First-principles data

Calculations on orthorhombic Ti<sub>3</sub>TaC<sub>3</sub> (space group Cmcm) (-0.8% biaxial strain in the (010) plane) with DFT (r2SCAN) yield a volume per atom of 11.5 A^3/atom.